Calculated properties

compound, space group, system, theory, remark, substitutional energy [eV]
Ag2SiS3, Cmc21, "Ga substituting for Si, 1 in 6", GGA-PBEsol, -, 0.43
Cs2Ba3Cu2Sb2S10, "P-1, No. 2", "Ge_Sb, substitution level 1/4", r²SCAN+D3(BJ)-ATM, -, 0.55
Hf2Ge, "I4/mcm, No. 140", "Sc_Hf, substitution level 1/16", r²SCAN, -, 0.26
TaCoSi, F-43m, "Mo substituting for Ta, 1 in 8", r²SCAN, -, 1.60
Ba2TiRuO6, "I4/mmm, No. 139", "Sr_Ba, substitution level 1/6", GGA-PBEsol, -, -0.06
Li2PbGeCl6, R3, "Ni substituting for Li (site 1 of 2), 1 in 6", GGA-PBEsol, -, 4.03
Mo2Ir3Rh3, "P-6m2, No. 187", "Pt_Ir, substitution level 1/9", GGA-PBEsol, -, 0.17
Cu4Zn3, R-3, "Ga substituting for Zn, 1 in 12", BEEF-vdW, doubtful: it includes the strain energy of another functional's geometry, -0.06
K5LiSb2, "R-3m, No. 166", "Cd_Li, substitution level 1/4", r²SCAN, doubtful, 1.02
NaTlCdTe2, C2/m, "In substituting for Cd, 1 in 6", MACE-MPA-0 (machine-learned potential), -, 0.15
Ag3PS4 (silver thiophosphate), "Pmn2_1, No. 31", "Nb_Ag (site 1 of 2), substitution level 1/12", r²SCAN, -, 0.37
Y2TeSe, "R3m, No. 160", "P_Se, substitution level 1/7", GGA-PBEsol, -, -0.05
Sr2Pt3Sn, "R-3m, No. 166", "K_Sr, substitution level 1/8", r²SCAN+rVV10, doubtful: it includes the strain energy of another functional's geometry, 1.34
Ge2Si, "P1, No. 1", "Bi_Ge (site 2 of 8), substitution level 1/16", LDA, doubtful: it includes the strain energy of another functional's geometry, 1.27
YFeC, P42/mmc, "Lu substituting for Y, 1 in 8", GGA-PBEsol, -, -0.05
Hf4Nb2TiC7, "Imm2, No. 44", "Ge_C (site 3 of 7), substitution level 1/14", PET-OMat-S (machine-learned potential), -, 2.73